formula  space group  theory  result
BeIn2Se4  I-4  r²SCAN+rVV10  average Bader volume per Be atom 2.5 Å³; average Bader volume per In atom 20.5 Å³; average Bader volume per Se atom 33.0 Å³
Rb2H2Te  C2/c  r²SCAN+rVV10 shifted to the HSE06 gap  index of refraction at 589 nm for light polarized 32° from the c-axis 1.95; n (E ∥ b, λ = 589 nm) 1.99; real part of the refractive index at 589 nm with the electric field 53° off the a axis 1.99
Rb4PaPu3S8  #166  r²SCAN+rVV10  heat of formation -1.9 eV/atom
Li3Cr2(PO4)2F2  P-1  r²SCAN+U  hole mass 3° off the c-axis 3.9 m₀; hole effective mass m_h* at 10° from the b* axis 20 m₀